Within HSE06 hybrid DFT, Pb$_3$SnS$_4$ (space group P4/mmm, tetragonal) is found to have a calculated minimum vertical band gap of 0.261 eV.

Within MS1, MnFe2Ge3 (space group Cmmm) is found to have a calculated band gap E$_g$ of 0.00 eV.